{"compound": "CuOsO4", "space_group": "P2/c", "method": "r²SCAN", "magnetization M [μ_B/atom]": 0.2}
{"compound": "EuTa2N4", "space_group": "Cmcm", "method": "r²SCAN", "magnetization M [μ_B/atom]": 0.0}
{"compound": "NiRh4Ir", "space_group": "Cmc21", "method": "r²SCAN", "magnetization M [μ_B/atom]": 0.4}
{"compound": "La6CoRh2", "space_group": "P21/c", "method": "r²SCAN", "magnetization M [μ_B/atom]": 0.0}
{"compound": "Ag(IO3)2", "space_group": "P21", "method": "r²SCAN", "magnetization M [μ_B/atom]": 0.0}
{"compound": "Na4Ce3PuS8", "space_group": "R-3m", "method": "r²SCAN", "magnetization M [μ_B/atom]": 0.0}
{"compound": "Ba5NiAg", "space_group": "C2/c", "method": "r²SCAN", "magnetization M [μ_B/atom]": 0.0}
{"compound": "KAgPuS3", "space_group": "Cmcm", "method": "r²SCAN+rVV10", "magnetization M [μ_B/atom]": 0.0}
{"compound": "K2BiPuO6", "space_group": "Fm-3m", "method": "r²SCAN+U", "magnetization M [μ_B/atom]": 0.0}
{"compound": "TaNbVO6", "space_group": "P-31c", "method": "r²SCAN+U", "magnetization M [μ_B/atom]": 0.0}
{"compound": "BaSrYCu4O8", "space_group": "Amm2", "method": "r²SCAN", "magnetization M [μ_B/atom]": 0.0}
{"compound": "TlNiTeO6", "space_group": "P42nm", "method": "r²SCAN+U", "magnetization M [μ_B/atom]": 0.0}
{"compound": "MgMnCo", "space_group": "P4mm", "method": "r²SCAN", "magnetization M [μ_B/atom]": 0.0}
{"compound": "BaYMn2S5", "space_group": "P4/mmm", "method": "r²SCAN", "magnetization M [μ_B/atom]": 0.0}
{"compound": "Cu3Ti4O12", "space_group": "Im-3", "method": "r²SCAN", "magnetization M [μ_B/atom]": 0.1}
{"compound": "Ac2ZnCrO6", "space_group": "P4/mmm", "method": "r²SCAN+U", "magnetization M [μ_B/atom]": 0.0}